First-principles data

According to DFT-HSE06, N on O's site next to Ti on Hf's site in HfO2 (Pca21) (charge 0, spin 1/2, on the O site with 3 Hf at a mean 2.10 Å, about C1 symmetry, nucleus: O with 3 Hf at 2.11 to 2.21 Å and 1 Ti at 2.28 Å, 2.68 Å from the atom with the most spin) (remark: this charge is never the stable one; the electron may be partly the host's own) has a net p spin on the atom (in its PAW sphere) of 0.030 electrons.